At the PBE level, the point defect Sn_As (site 2 of 2) in In6P3As2Sb in P3m1 (site fraction 1/6) shows a calculated energy of the lowest unoccupied state relative to the highest occupied state of 0.000 eV.
According to HSEsol, the point defect Cd_Ag in rhenium silver chloride (ReAg2Cl6) in R-3 (dopant: Cd, 25%) has a calculated energy of the lowest unoccupied state relative to the highest occupied state of 0.000 eV, a net spin magnetization integrated over the cell of 5 μB and a highest spin magnetic moment among all atomic sites of 2.346 μB.
According to r2SCAN+D3(BJ)-ATM, gray arsenic in R-3m (remark: doubtful: it relaxed to a cell whose proportions differ from the given one's by over 8%) has a calculated energy of the lowest unoccupied state relative to the highest occupied state of 0.000 eV.
At the PBE0 level, the neutral point defect V_Ge (site 5 of 11) in Ge11Si in P3m1 (supercell size: 48 atoms) (remark: doubtful: the moment doesn't fit the electron count, so bands are partly filled on this k-mesh) shows a calculated energy of the lowest unoccupied state relative to the highest occupied state of 0.000 eV, a net spin magnetization integrated over the cell of 0.997 μB and a highest spin magnetic moment among all atomic sites of 0.227 μB.
According to HSE06, the point defect P_Si (site 3 of 3) in Ge5Si3 in P3m1 (site fraction 1/12) (remark: doubtful: the step to a band edge, which was taken from another method's bands, may not hold here) has a calculated energy of the lowest unoccupied state relative to the highest occupied state of 0.000 eV.
At the RPBE level, the point defect Sn_Sb in indium aluminum antimonide (InAlSb2) in P-4m2 (biaxial ε∥ = -2.25% on (001), 25% Sn) shows a calculated energy of the lowest unoccupied state relative to the highest occupied state of 0.000 eV.
At the PBEsol0 level, the point defect Br_S (site 2 of 4) in MoWSe2S2 in P3m1 (site fraction 1/12) shows a calculated energy of the lowest unoccupied state relative to the highest occupied state of 0.000 eV.
At the PBEsol level, the point defect P_Si (site 5 of 5) in Ge7Si5 in P3m1 (dopant: P, 20%) shows a calculated energy of the lowest unoccupied state relative to the highest occupied state of 0.000 eV.
According to PBE+D2, a neutral Te vacancy in Mo2S2SeTe in P3m1 (24-atom cell) has a calculated energy of the lowest unoccupied state relative to the highest occupied state of 0.000 eV.
At the PBEsol level, the neutral point defect V_Sb (site 1 of 3) in GaIn3PSb3 in Pmm2 (supercell size: 32 atoms) (remark: doubtful: the moment doesn't fit the electron count, so bands are partly filled on this k-mesh) shows a calculated energy of the lowest unoccupied state relative to the highest occupied state of 0.000 eV.
At the HSE06@PBE level, a neutral Cd-on-Se antisite (next to 3 Cd and 1 Zn) in Cd3ZnSe2Te2 in P3m1 (32-atom cell) (remark: doubtful) shows a calculated energy of the lowest unoccupied state relative to the highest occupied state of 0.286 eV.
According to PBE, a neutral Sb-on-As antisite (site 2 of 2) in Ga2AsSb in Pmm2 (24-atom cell) has a calculated energy of the lowest unoccupied state relative to the highest occupied state of 0.000 eV.
According to PW91, Ge4CoSi11 in Cm (distant dopant pair) has a calculated energy of the lowest unoccupied state relative to the highest occupied state of 0.028 eV.
According to r2SCAN, the point defect Si_In in alpha-copper indium diselenide (dopant: Si, 12.5%) has a calculated energy of the lowest unoccupied state relative to the highest occupied state of 0.000 eV.
According to r2SCAN, the point defect Bi_Ge in GeSiO4 in Cmmm (site fraction 1/4) has a calculated energy of the lowest unoccupied state relative to the highest occupied state of 0.000 eV.
According to PBEsol, the point defect Ge_B in B2AlSb3 in Cm (site fraction 1/10) has a calculated energy of the lowest unoccupied state relative to the highest occupied state of 0.000 eV.
According to PBEsol, Cd6SSe3Te2 in P3m1 has a calculated energy of the lowest unoccupied state relative to the highest occupied state of 0.045 eV.
According to PBEsol+D3, the neutral point defect Sb_P in In4PAs2Sb in Amm2 (supercell size: 32 atoms) has a calculated energy of the lowest unoccupied state relative to the highest occupied state of 0.000 eV.
According to revPBE, a neutral Ge vacancy (site 1 of 7) in Ge7Si3 in R3m (40-atom cell) has a calculated energy of the lowest unoccupied state relative to the highest occupied state of 0.000 eV.
According to revTPSS, the neutral point defect V_Mo (next to 3 S and 3 Se) in Mo2S3Se in Pmn2_1 (supercell size: 24 atoms) has a calculated energy of the lowest unoccupied state relative to the highest occupied state of 0.026 eV.
At the HSE06@PBE level, a neutral Cl vacancy (site 2 of 2) in CsRbO6Cl2 in R3m (30-atom cell) shows a calculated energy of the lowest unoccupied state relative to the highest occupied state of 3.256 eV, a net spin magnetization integrated over the cell of 1 μB and a highest spin magnetic moment among all atomic sites of 0.266 μB.
According to mBJ, the neutral point defect Pb_Ni in hafnium nickel lead silicide (Hf4Ni4PbSi3) in P-43m (supercell size: 24 atoms) has a calculated energy of the lowest unoccupied state relative to the highest occupied state of 0.000 eV.
According to PBE, the point defect Zn_Co (next to 6 Co, 6 Ge and 1 Si) in Co4SiGe3 in R3 (+1% (0001) biaxial strain ({111} of the parent cubic lattice), 25% Zn-doped) has a calculated energy of the lowest unoccupied state relative to the highest occupied state of 0.000 eV.
According to PBEsol, the point defect Mn_Si (next to 4 Si) in Si5C3 in P-43m (site fraction 1/20) (remark: doubtful: the moment doesn't fit the electron count, so bands are partly filled on this k-mesh) has a calculated energy of the lowest unoccupied state relative to the highest occupied state of 0.000 eV.
At the r2SCAN+rVV10 level, the neutral point defect Ga_Se (site 1 of 2) in Ga4TeSe2S in P3m1 (supercell size: 32 atoms) (remark: doubtful: the moment doesn't fit the electron count, so bands are partly filled on this k-mesh) shows a calculated energy of the lowest unoccupied state relative to the highest occupied state of 0.000 eV.
According to r2SCAN0, the point defect N_S (site 2 of 2) in molybdenum sulfide selenide in P-3m1 (site fraction 1/12) (remark: doubtful: the moment doesn't fit the electron count, so bands are partly filled on this k-mesh) has a calculated energy of the lowest unoccupied state relative to the highest occupied state of 0.000 eV, a net spin magnetization integrated over the cell of 0.778 μB and a highest spin magnetic moment among all atomic sites of 0.171 μB.
At the PBE+D3(BJ) level, the point defect P_S (next to 3 Ti) in titanium tin sulfide (TiSnS4) in P-3m1 (-1.2% (0001) epitaxial strain, dopant fraction 1/16) shows a calculated energy of the lowest unoccupied state relative to the highest occupied state of 0.000 eV.
According to PBEsol, the neutral point defect V_Sb in cesium manganese antimonide (CsMnSb) in P4/nmm (supercell size: 24 atoms) has a calculated energy of the lowest unoccupied state relative to the highest occupied state of 0.000 eV.
At the PBE+D3 level, the point defect As_Se in Ga2TeSe in P-6m2 (dopant: As, 12.5%) shows a calculated energy of the lowest unoccupied state relative to the highest occupied state of 0.000 eV.
At the rev-vdW-DF2 level, a neutral Se-on-Sn antisite (site 1 of 2) in Sn2PtSSe5 in P3m1 (36-atom cell) shows a calculated energy of the lowest unoccupied state relative to the highest occupied state of 0.000 eV.
At the LDA level, the point defect N_S (site 1 of 3) in titanium lead sulfide (TiPb2S6) in P-3m1 (dopant: N, 16.7%) (remark: doubtful: the moment doesn't fit the electron count, so bands are partly filled on this k-mesh) shows a calculated energy of the lowest unoccupied state relative to the highest occupied state of 0.000 eV.
At the PBEsol level, Ti substituting for In in InGaSb2 in P3m1 (1 in 9) (remark: doubtful: the moment doesn't fit the electron count, so bands are partly filled on this k-mesh) shows a calculated energy of the lowest unoccupied state relative to the highest occupied state of 0.000 eV.